Within transition-state theory on r2SCAN+rVV10, the reaction C2H5O* + H2O → EtOH + OH* at a full inhibitor layer of ethanol (bound by EtOH → C2H5O* + ½ H2; 5.9 per nm²) on bare Mo(110) (1.54 nm² cell, gas at 10 Pa) (remark: this method missed its lab check on layers' densities and losses; a barrierless path may exist; includes a rearrangement of the surface; the loss may only thin the layer; the reference surface relaxed to a lower form) is found to have a log10 of the net turnover frequency in s⁻¹ at 150 °C, neglecting competing reactions of 2.4, a log10 of the net turnover frequency in s⁻¹ at 250 °C, neglecting competing reactions of 3.0, a log10 of the net turnover frequency in s⁻¹ at 350 °C, neglecting competing reactions of 3.4 and a log10 of the net turnover frequency in s⁻¹ at 450 °C, neglecting competing reactions of 3.6. A Bi_Zn center in B4 zinc monoxide (charge +1, atom: Zn with 4 O at 1.94 to 2.00 Å, 3.3 Å from the defect) was studied in HSE06 ΔSCF on r2SCAN geometries (remark: such values missed their lab check, which had only other elements), where its Zn 2p core-level binding energy shift from the defect-free crystal equals 0.50 eV. Within ωB97X-D3(BJ), gaseous PH(OH)⁻ (singlet, anion of: hydrido(hydroxo)phosphorus) is found to have a distance between the central P atom and a coordinating H atom of 1.440 Å, a P–O interatomic distance of 1.754 Å and an angle H-P-O of 97 degrees. A Cr_Zn center in IGZO (R3m, rhombohedral) was studied in DD-RSH-CAM (remark: this method missed its lab check on levels), where its zero-phonon line for hole capture in charge state +1 equals 2.28 eV, its relaxation energy for hole capture in charge state +1 equals 1.46 eV, its ⟨ħω⟩ (h⁺ capture, initial q = +1) equals 68 meV, its lower bound on the electron–phonon coupling strength (Huang–Rhys S) for hole capture at defect charge +1 equals 21.6, its classical barrier ΔEb for non-radiative hole capture in the +1 charge state equals 0.11 eV and its PL band maximum ħω_max for radiative capture of a VBM hole in charge state +1 equals 0.82 eV. Within LAK, interstitial O in a stack with an a-Al2O3 dielectric, TaN(001) top and bottom electrodes and 4.8 extra O per nm² (8.8 Å from the electrode's outer plane at interface 2, in the amorphous Al2O3, 8.0×10¹³ per cm²) (remark: one site in one model; includes a wider rearrangement of the stack; a lone defect's would differ; only one void was searched; not checked against measurements) is found to have an E_form (EF = electrode Fermi level, μ referenced to molecular O2) of -2.66 eV. Within RPBE//rev-vdW-DF2, formation of cyclo[C(C)CHCHCHCH]* and H* from cyclo[C(CH)CHCHCHCH]* on the Ir(211) facet is found to have an energy barrier for the surface reaction from the adsorbed initial state of 0.35 eV. gaseous NbF4(NCO) (name: tetrafluoro(isocyanato)niobium) was studied in ωB97X-D3(BJ), where its smallest niobium–fluorine internuclear separation (central atom to ligand) equals 1.842 Å, its longest center-to-ligand Nb–F distance equals 1.869 Å, its Nb–N interatomic distance equals 1.929 Å, its smallest F–Nb–F valence angle equals 88 degrees, its largest F–Nb–F bond angle equals 169 degrees and its smallest F–Nb–N valence angle equals 96 degrees. H_i in a-In-Ga-O (In:Ga = 1:5) was studied in HISS (remark: a learned potential made the glass; the activation energy is too high, to judge by measurements), where its spread (σ) between samples of the long-range migration energy barrier from the most stable site, charge +1 equals 0.18 eV.